Formula  Symmetry  Theory  Bulk modulus B0 [GPa]
BeZn3SeS3  R3m  PET-MAD-S 1.6 (machine-learned potential)  75
BaMg2AgSi  I4mm  PBEsol  48
Hf3Zr3GaSb2  P-62m  PBEsol  127
TiZr2Ga2  P4/mbm  PET-OMat-S (machine-learned potential)  110